First-principles data

## O on Pt/Ag/Pt(111) (ε = +3%)
the mean of r²SCAN and BEEF-vdW results
adsorption energy of oxygen at a coverage of 1/4 ML: -1.46 eV
differential adsorption energy of oxygen on going from 1/4 to 1/2 monolayer: -0.657 eV
E_ads(O) from 1/2 to 1 ML: 0.695 eV
ΔWF at 1/4 ML coverage: -0.16 eV
O–surface stretching frequency at 1/4 ML: 411 cm^-1
energy cost of switching the first and second atomic layers with O on the surface: 0.41 eV atom⁻¹

## O/Ni(1 ML)/Ru(0001) (ε = -3.5%)
PET-MAD (a learned potential) results
adsorption energy of oxygen at a coverage of 1/4 ML: -3.63 eV
differential adsorption energy of oxygen on going from 1/4 to 1/2 monolayer: -3.00 eV
E_ads(O) from 1/2 to 1 ML: -1.65 eV
O–surface stretching frequency at 1/4 ML: 451 cm^-1

## oxygen adsorbed on Mg(0001) strained by -3%
PET-MAD (a learned potential) results
adsorption energy of oxygen at a coverage of 1/4 ML: -5.44 eV
differential adsorption energy of oxygen on going from 1/4 to 1/2 monolayer: -5.66 eV
E_ads(O) from 1/2 to 1 ML: -5.44 eV
O–surface stretching frequency at 1/4 ML: 270 cm^-1

## oxygen on Pt(111) at +1.5% strain
PET-MAD (a learned potential) results
adsorption energy of oxygen at a coverage of 1/4 ML: -2.22 eV
differential adsorption energy of oxygen on going from 1/4 to 1/2 monolayer: -1.60 eV
E_ads(O) from 1/2 to 1 ML: -0.549 eV
O–surface stretching frequency at 1/4 ML: 439 cm^-1

## oxygen on Fe(110)
BEEF-vdW (Quantum ESPRESSO) results
adsorption energy of oxygen at a coverage of 1/4 ML: -3.26 eV
differential adsorption energy of oxygen on going from 1/4 to 1/2 monolayer: -2.30 eV
E_ads(O) from 1/2 to 1 ML: -1.41 eV
ΔWF at 1/4 ML coverage: 0.58 eV
O–surface stretching frequency at 1/4 ML: 448 cm^-1

## O/Al(1 ML)/V(110) (ε = -4.5%)
PET-MAD (a learned potential) results
adsorption energy of oxygen at a coverage of 1/4 ML: -4.75 eV
differential adsorption energy of oxygen on going from 1/4 to 1/2 monolayer: -4.67 eV
E_ads(O) from 1/2 to 1 ML: -4.94 eV
O–surface stretching frequency at 1/4 ML: 405 cm^-1

## oxygen adsorbed on Nb(110) strained by +7.5%
r²SCAN (VASP) results
adsorption energy of oxygen at a coverage of 1/4 ML: -5.60 eV
ΔWF at 1/4 ML coverage: -0.26 eV

## oxygen adsorbed on Ni(111) strained by +4.85%
the mean of r²SCAN and BEEF-vdW results
adsorption energy of oxygen at a coverage of 1/4 ML: -2.58 eV
differential adsorption energy of oxygen on going from 1/4 to 1/2 monolayer: -1.82 eV
E_ads(O) from 1/2 to 1 ML: -0.476 eV
O–surface stretching frequency at 1/4 ML: 443 cm^-1
energy cost of switching the first and second atomic layers with O on the surface: 0.00 eV atom⁻¹